Task: estimate the r²SCAN result for ZrHf3Sr4O12 (P-1, No. 2).
Answer: elastic constant C44 98.0 GPa, elastic constant C55 92.4 GPa, elastic constant C66 99.2 GPa, elastic constant C14 0.1 GPa, elastic constant C15 -0.2 GPa and elastic constant C16 0.0 GPa

Task: estimate the r²SCAN result for Nb2Sr6O11 (P1, No. 1).
Answer: elastic constant C44 49.1 GPa, elastic constant C55 47.4 GPa, elastic constant C66 46.1 GPa, elastic constant C14 -0.9 GPa, elastic constant C15 3.6 GPa and elastic constant C16 4.4 GPa